Calculated properties

* N on O's site with added H near the interface of amorphous SiO2 on amorphous InGaZnO4, 1.1 Å into the amorphous InGaZnO4 from interface 2: HSE06 (remark: one site in one model) total spin magnetic moment (q = +1) 1 Bohr magnetons, Hirshfeld spin population of the most spin-polarized atom, N, charge state +1 0.79 Bohr magnetons
* amorphous 3:2:1 indium-gallium-zinc oxide, O atom (bonded to 1 In, 1 Ga and 1 Zn; 2.57 Å from the defect) at an O vacancy holding two H (charge +2; as one H on metal and a hydroxyl; the missing O was bonded to 2 In, 1 Ga and 1 Zn; nearest metals Zn at 1.8 Å, Ga at 1.9 Å, In at 2.8 Å, In at 2.8 Å and In at 3.2 Å): r²SCAN (remark: such values missed their lab check; a learned potential made the glass) C_Q(¹⁷O) 3.23 MHz, quadrupolar asymmetry 0.47
* diamond (C), Mg(C)-V(C) complex, M_tot = 2 μ_B at q = -2, M_tot = 1 μ_B at q = -3: HISS (remark: an unsure charge correction; such values missed their lab check) energy released on relaxing charge state -2 from the equilibrium geometry of charge state -3 to its own 0.10 eV, Huang–Rhys factor for lattice relaxation after the charge-state change -3 → -2, evaluated in charge state -2 1.5, effective harmonic phonon energy of the q = -2 potential energy curve in the -2/-3 configuration coordinate diagram 69 meV, energy released on relaxing charge state -3 from the equilibrium geometry of charge state -2 to its own 0.15 eV, Huang–Rhys factor for lattice relaxation after the charge-state change -2 → -3, evaluated in charge state -3 1.9, effective harmonic phonon energy of the q = -3 potential energy curve in the -2/-3 configuration coordinate diagram 78 meV
* InGaZnO4, struck O lattice atom, layered Ga/Zn-ordered phase, axes b < a < c, first shell 2 Ga and 2 Zn, N = 182, 0 K, initial velocity along [1 -0.3 -0.75], 42° from the nearest neighbour bond, O atom 2.6 Å along the track at 0.3 Å impact parameter, one trajectory, recoil energy 24.8 eV: r2SCAN molecular dynamics (remark: may be off, as a trajectory didn't conserve energy well) PKA kinetic energy at t = 2.6 fs 23.30 eV, PKA kinetic energy at t = 3.91 fs 21.31 eV, PKA kinetic energy at t = 5.93 fs 17.11 eV, PKA kinetic energy at t = 8.1 fs 13.29 eV, PKA kinetic energy at t = 12.36 fs 9.39 eV, PKA kinetic energy at t = 18.45 fs 4.00 eV
* near-interface Ga vacancy, Al2SiO5 on (0001) GaN, d = 0.8 Å from interface 1 into GaN, (0001) Ga-face of GaN abutting Al2SiO5, NN: 3 N + 1 O: HISS (remark: one site in one model; a broken-symmetry spin state; the same calculation in HSE06 missed its lab check) effective Hubbard correlation energy U of the defect at charge 0 0.54 eV, effective Hubbard correlation energy U of the defect at charge -1 0.53 eV
* interstitial oxygen near the interface between SiO2 and Si(110), 5.7 Å into the amorphous SiO2 from interface 2, bonded to 1 H + 1 O at charge 0, bonded to 1 H + 1 Si at charge -2, Fermi level at the VBM of Si, against O2 molecules: HSE06 (remark: one site in one model; the defect moves or rebonds away from this site; not checked against measurements) E_f (q = 0) 1.33 eV, E_f (q = -1) 2.48 eV
* the aqueous oxidation of the Ga-P bond of Ga(OH)2(H2O)-PH2 (a cluster model of GaP) by Cl2, 3 further explicit waters, etchant at 1 mol/L, multistep oxidation: ωB97M-V/SMD//B3LYP-D4 (remark: this method missed its lab check; the change with temperature is unreliable; rough, as its top isn't a saddle; the metal has fewer neighbors than in many solids, so may react far more easily than its film; the metal may hold too few waters; ωB97M-V's barriers on metals are below measured ones) Gibbs energy of activation at 80 °C taken as the largest increase from the reactants or any preceding minimum 12.0 kJ mol⁻¹, common logarithm of the transition-state theory (TST) rate per bond per second in 1 molar etchant at 80 °C 11.1
* glassy In2O3, In atom (bonded to 5 O at 2.06 to 2.41 Å), defect-free, melt-quenched sample 6: r²SCAN (remark: such values missed their lab check, which had only other elements; a learned potential made the glass) ¹¹⁵In NQCC (C_Q) 231 MHz, quadrupolar asymmetry 0.10
* CO adsorbed on Hf/N-terminated HfN(100): detailed balance with unit sticking on rev-vdW-DF2 (remark: this method missed its lab check on binding energies) lg(k_des/s⁻¹) at T = 200 °C 3.6, lg(k_des/s⁻¹) at T = 300 °C 5.6, lg(k_des/s⁻¹) at T = 400 °C 7.0
* interstitial H near SiO2 on Si-strained Si0.5Ge0.5(001), depth of 0.9 Å in amorphous SiO2 from interface 2, 1 O neighbor(s) in charge state +1, 1 Si neighbor(s) in charge state -1: HSE06 (remark: one site in one model) total spin magnetic moment (q = -1) 0.00 Bohr magnetons, H–Si bond length, the shortest bond of the H atom, in charge state -1 1.524 Å, IAO-based partial atomic charge on H at total charge -1 -0.25 e
* 4H-SiC in P63mc, Si on C's site next to Si on C's site, 4H polytype, charge +1, spin 1/2, on the hexagonal site of C and the hexagonal site of C, about Cs symmetry, nucleus: Si with 2 C at 1.81 Å and 2 Si at 2.17 Å, 2.17 Å from the atom with the most spin: HSE06 (remark: the isotropic part lacks core polarization) smallest-magnitude principal value of the ²⁹Si hyperfine tensor -0.11 MHz, ²⁹Si hyperfine parameter A2 (principal values ordered by magnitude) 0.86 MHz, largest-magnitude principal value of the ²⁹Si hyperfine tensor -72.6 MHz
* wurtzite AlN, B(Al)-H(i) complex, charge 0, spin 1/2, about Cs symmetry, nucleus: Al with 4 N at 1.89 to 1.93 Å, 3.13 Å from the atom with the most spin, mean of 2 alike: HSE06 (remark: this charge is never the stable one; the isotropic part lacks core polarization) smallest-magnitude principal value of the ²⁷Al hyperfine tensor 18.2 MHz, ²⁷Al principal hyperfine constant Aii (middle in magnitude) 18.8 MHz, ²⁷Al principal hyperfine constant Aii (largest in magnitude) 22.8 MHz
* TiAl3 in I4/mmm, P migration by the interstitial mechanism, on the way P takes a site of Al and pushes that atom out: RPBE on rescaled r2SCAN geometries (remark: not checked against measurements) Em (3D diffusion, without ZPE) 1.20 eV, energy barrier to diffusion in 3D with zero-point vibrational energy from r2SCAN 1.18 eV
* V-doped anatase TiO2 (4 V on Ti sites and 1 Ti vacancy per 16 formula units), relaxed to zero stress, lowest-energy configuration sampled, SG C2: PBEsol (remark: not checked against measurements) min. optical phonon freq. at Γ (47 atoms/cell, no NAC) 39 cm^-1, highest zone-centre optical phonon frequency in the 47-atom cell without LO-TO splitting 1000 cm^-1
* Sb_W in a-Ru46W28N26, averaged over sites: RPBE on r2SCAN geometries (remark: not checked against measurements; a learned potential made the glass; only 2 sites gave a value) substitutional energy with respect to bulk antimony and bulk tungsten 2.19 eV
* [Ir(CH3N5)(OH)(H2O)4]²⁺(aq), octahedral, singlet, ligand bound by 1 ring N, protonated at ring N; ligand, in any protonation state: 5-aminotetrazolate: ωB97M-V/SMD//B3LYP-D4 with no outer waters q_IAO(Ir) 1.32 e, intrinsic atomic orbital charge on the 5-aminotetrazolate ligand 0.29 e, average intrinsic atomic orbital (IAO) charge per coordinated water molecule 0.22 e, net charge of the coordinated OH group in the intrinsic atomic orbital basis -0.51 e, intrinsic atomic orbital (IAO) charge of the most positive hydrogen 0.452 e
* reaction MoCp2Cl2* + H* → MoCp2Cl* + HCl* on Mo(110): harmonic transition-state theory on rev-vdW-DF2 (remark: this method missed its lab check on barriers; an adsorbate's ring lies on the surface, and has nearly left its metal; the barrier may be far too high, as the path may not begin at the reactant's lowest pose; the path's real top is probably higher; probably too high; only an estimate, as no saddle converged) log10 kb (s⁻¹ per site, unit coverages) at 300 °C -22.0
* gaseous Ti(OMe)4(AsH3), name: (arsine)tetramethoxotitanium: binary-encounter-Bethe (BEB) theory on Hartree-Fock orbitals with an ωB97M-V threshold (remark: not checked against measurements) total ionisation cross section σ_ion for 10 eV electrons 0.0734 Å², total ionisation cross section σ_ion for 12 eV electrons 0.542 Å², total ionisation cross section σ_ion for 15 eV electrons 2.73 Å², total ionisation cross section σ_ion for 20 eV electrons 7.66 Å², total ionisation cross section σ_ion for 30 eV electrons 15.7 Å², total ionisation cross section σ_ion for 50 eV electrons 22.7 Å²
* the aqueous cleavage of the Sn-O bond of SnF3-OSn(OH)3 (a cluster model of SnO2) by acid hydrolysis with H3O⁺, 3 further explicit waters, etchant at 1 mol/L, hydrolysis: ωB97M-V/SMD//B3LYP-D4 (remark: this method missed its lab check; the metal has fewer neighbors than in many solids, so may react far more easily than its film; the metal may hold too few waters; ωB97M-V's barriers on metals are below measured ones; forms with a further bridge, which can be much lower, were left out) ΔG‡ component at 25 °C from the electronic energy in vacuum 63.1 kJ mol⁻¹, continuum solvation correction ΔΔG_solv to the free-energy barrier at 25 °C 5.7 kJ mol⁻¹, vibrational zero-point term in the activation Gibbs energy at T = 25 °C -3.5 kJ mol⁻¹, thermal enthalpy term ΔH‡_therm of the Gibbs energy of activation at 25 °C -1.0 kJ mol⁻¹, entropic barrier −TΔS‡ at 25 °C 1.1 kJ mol⁻¹
* ordered Hf0.5Zr0.5O2 in Pc, C(O)-Sc(Hf) complex, polar orthorhombic, layer-by-layer Hf/Zr ordering on (001), defect charge 0, total spin 1/2, O site (nearest neighbors: 2 Hf + 1 Zr, avg. 2.11 Å), defect point group ≈ C1: PBEsol on HSE06 geometries (remark: this charge is never the stable one) combined contribution of all carbon atoms to the net spin magnetisation 0.56 electrons, combined contribution of all hafnium atoms to the net spin magnetisation 0.09 electrons, combined contribution of all oxygen atoms to the net spin magnetisation 0.27 electrons, combined contribution of all scandium atoms to the net spin magnetisation 0.01 electrons, combined contribution of all zirconium atoms to the net spin magnetisation 0.08 electrons
* cubic Y2O3, arsenic hopping between interstitial positions, path: the lowest for long-range travel, charge +3: r²SCAN (remark: not checked against measurements) lowest eigenvalue of the saddle-point elastic dipole tensor relative to the orientation-averaged ground state (positive for lattice expansion) -1.0 eV, intermediate principal value of the saddle-point elastic dipole tensor relative to the orientation-averaged ground state (positive = expansive) 5.3 eV, largest principal value of the saddle-point elastic dipole tensor relative to the orientationally averaged ground-state dipole tensor (positive for lattice expansion) 14.2 eV
* amorphous In-Ga mixed oxide with a molar In-to-Ga ratio of 1:5, O atom (bonded to 3 Ga; 2.72 Å from the defect) at interstitial H (charge +1; as a hydroxyl; nearest metals Ga at 2.4 Å, Ga at 2.5 Å, Ga at 2.6 Å, In at 2.8 Å and Ga at 2.8 Å): r²SCAN (remark: such values missed their lab check; a learned potential made the glass) C_Q(¹⁷O) 5.73 MHz, quadrupolar asymmetry 0.34
* hydroxylated α-Al2O3 (0001) with a bridging OH density of 15.3 nm⁻², reaction O-H* + O-B(OH)2* → (O)2B(OH)* + H2O (condensation; following O-H* + BCl3 → O-BCl2* + HCl and then O-BCl2* + H2O → O-BCl(OH)* + HCl and then O-BCl(OH)* + H2O → O-B(OH)2* + HCl; the grafted B is bonded to one O of the surface), 1.37 nm² supercell: rev-vdW-DF2//r2SCAN+rVV10 (remark: not checked against measurements; includes a rearrangement after desorption) E_des of the gas-phase product -0.17 eV
* TiSi2O6 with an amorphous structure, one NH3 molecule, at one cell's bottleneck, in a ring of 1 Ti, 7 Si and 8 O atoms, centred 1.71 Å from the nearest atom of the undisturbed glass, closest contact H to O 1.98 Å: r2SCAN+rVV10 (remark: not checked against measurements; a learned potential made the glass; a lower path may be missing) activation energy for permeation, from the gas phase to the top of the easiest path through the glass 0.66 eV, activation energy for diffusion, from the most stable site to the top of the easiest path through the glass 2.33 eV, ZPE correction to the activation energy of permeation 0.12 eV
* Cl_O defect in a-In-Ga-Zn-O with a cation ratio of In:Ga:Zn = 4:2:3, original local environment of the O site: 1 Ga at 1.82 Å, 2 Zn at 1.97 and 2.02 Å, 1 In at 2.26 Å: HISS (remark: a learned potential made the glass; not checked against measurements; one site in one model; one of its charges may have a lower form; includes a lasting rearrangement of the glass) (+/-) level's depth below the conduction band minimum -0.68 eV
* amorphous 1:3:6 indium-gallium-zinc oxide, 11 O atoms (those within 4 Å of the defect) at an O vacancy (charge +2; the missing O was bonded to 4 Zn; nearest metals Zn at 2.1 Å, Zn at 2.6 Å, Zn at 2.8 Å, Zn at 2.9 Å and Ga at 3.5 Å): r²SCAN (remark: not checked against measurements; a learned potential made the glass; without the cell's charged background, about 0.2 eV higher per unit of positive charge) average O 1s XPS binding-energy shift (initial-state approximation, referenced to the same atoms without the defect) 0.39 eV
* SiHCl3 adsorbed on Si-terminated tetragonal MoSi2(112) precovered with 1.8 C6H6 per nm², 1.65 nm² cell: rev-vdW-DF2 q_Bader(ads) -0.07 e, change in surface work function after adsorption 0.13 eV, highest harmonic vibrational frequency of the adsorbate 2226 cm^-1
* Al2O3 on As-terminated GaAs(001), As dangling bond (backed by two Ga) (charge -1; 0.5 Å into the GaAs from the interface; nearest its centre are As at 0.0 Å, Ga at 2.4 Å and Ga at 2.5 Å) in a stack: PBEsol on HSE06 geometries (remark: atoms' shifts narrowly missed their lab check; one small model of the interface) initial-state As 3d binding energy shift due to the defect, for a single atom 3.9 Å from the defect centre -0.23 eV, initial-state As 3d binding energy shift due to the defect, for a single atom 4.0 Å from the defect centre -0.23 eV, defect-induced initial-state As 3d binding-energy shift averaged over 2 atoms 4.1 Å from the defect center -0.21 eV, initial-state O 1s binding energy shift due to the defect, for a single atom 4.1 Å from the defect centre -0.25 eV
* ordered In0.25Al0.75P in P-43m, B(P) center, ordered alloy: DD-RSH-CAM zero-phonon transition energy for hole capture by the q = -2 defect 1.28 eV, Franck–Condon relaxation energy on hole trapping by the -2 charge state 0.28 eV, mean energy of the phonons coupled to hole capture by a centre of charge -2 44 meV, lower limit on the Huang–Rhys factor for hole capture by a center of charge -2 6.3, classical NMP hole-capture barrier (initial charge state -2) 0.91 eV, PL band maximum ħω_max for radiative capture of a VBM hole in charge state -2 1.01 eV
* clean TaC(100) with adsorbed O2, molecular adsorbate, areal density 0.78 nm⁻²: r2SCAN+rVV10 (remark: at best metastable, as a reacted form is lower in r2SCAN+rVV10) closest bonding distance of adsorbate O to surface Ta 2.00 Å, largest O-O bond length change upon adsorption 0.229 Å
* gaseous V(NEtMe), name: (ethylmethylamido)vanadium: binary-encounter-Bethe (BEB) theory on G0W0 levels//ωB97X-D3(BJ) (remark: not checked against measurements) total ionisation cross section σ_ion for 50 eV electrons 16.6 Å², total ionisation cross section σ_ion for 70 eV electrons 17.3 Å², total ionisation cross section σ_ion for 100 eV electrons 16.7 Å², total ionisation cross section σ_ion for 200 eV electrons 13.3 Å², total ionisation cross section σ_ion for 500 eV electrons 7.87 Å², total ionisation cross section σ_ion for 1000 eV electrons 4.79 Å²
* monoclinic P21/c Hf0.5Zr0.5O2 co-doped with Ba (3.12%) and W (3.12%) on the cation sublattice, zero stress, one Hf15Zr15BaWO64 special quasirandom structure (SQS): r2SCAN+rVV10 lattice angle β 98.7 degrees, volume per cation 34.87 Å3